r2SCAN gives Ru vacancy in Ru (P63/mmc) (remark: not checked against measurements) a saddle-point volume minus initial-state volume for a jump along c of 2.6 Å3, a harmonic TST attempt frequency (Vineyard) for hops along c of 32 THz and an unstable-mode frequency (magnitude) at the saddle point for diffusion along [001] of 4.6 THz.

r2SCAN predicts that Cu-Al divacancy in Cu2Al3 (P-3m1) (remark: not checked against measurements; its lowest form is 2 × Cu vacancy plus Cu on Al's site; a lower path may exist) has a saddle-point volume minus initial-state volume for a jump along c of 5.7 Å3, a harmonic TST attempt frequency (Vineyard) for hops along c of 0.79 THz and an unstable-mode frequency (magnitude) at the saddle point for diffusion along [001] of 2.4 THz.

r2SCAN gives an Os monovacancy (V_Os) in AlOs (#221) (remark: not checked against measurements; uses lower magnetic states in which it wasn't relaxed) a migration volume of 3.7 Å3, a harmonic transition state theory (hTST) attempt frequency of 0.74 THz and a modulus of the transition state's imaginary vibrational frequency of 2.5 THz.

r2SCAN gives interstitial Si in TiSi2 (Cmcm) (remark: not checked against measurements) a saddle-point volume minus initial-state volume for a jump along c of 0.0 Å3, a harmonic TST attempt frequency (Vineyard) for hops along c of 5.5 THz and an unstable-mode frequency (magnitude) at the saddle point for diffusion along [001] of 4.5 THz.

r2SCAN gives La-Si divacancy in LaSi2 (I41/amd) (remark: not checked against measurements; a lower path may exist) a saddle-point volume minus initial-state volume for a jump along c of 7.0 Å3, a harmonic TST attempt frequency (Vineyard) for hops along c of 5.0 THz and an unstable-mode frequency (magnitude) at the saddle point for diffusion along [001] of 1.4 THz.

r2SCAN predicts that Al on Lu's site paired with one Lu vacancy in Al2Lu (Fd-3m) (remark: not checked against measurements) has a migration volume of 2.5 Å3, a harmonic transition state theory (hTST) attempt frequency of 20 THz and a modulus of the transition state's imaginary vibrational frequency of 3.4 THz.

r2SCAN predicts that a Si self-interstitial (Si_i) in hafnium disilicide (HfSi2) (#63) (remark: not checked against measurements) has a saddle-point volume minus initial-state volume for a jump along b of 3.2 Å3, an attempt frequency for hops along the b axis (Vineyard theory) of 18 THz and a magnitude of the imaginary frequency at the saddle point along b of 3.7 THz.

r2SCAN gives Au-Al divacancy in AuAl (P21/m) (cell with β = 92°) (remark: not checked against measurements; a lower path may exist) a saddle-point volume minus initial-state volume for a jump along b of -2.9 Å3, an attempt frequency for hops along the b axis (Vineyard theory) of 54 THz and a magnitude of the imaginary frequency at the saddle point along b of 0.7 THz.